First-principles data

B3LYP-D4/C-PCM with 12 explicit outer waters run on aqueous-phase [Mg(H3SiO4)(OH)(H2O)4], octahedral, singlet, ligand bound by 1 O, protonated at O ×3; ligand, in any protonation state: silicate finished: mean bond length from Mg to the ligand's O = 2.041 Å, mean bond length from Mg to water = 2.139 Å, mean bond length from Mg to hydroxide = 2.073 Å, number of hydrogen bonds donated to the outer waters = 9, number of hydrogen bonds accepted from the outer waters = 5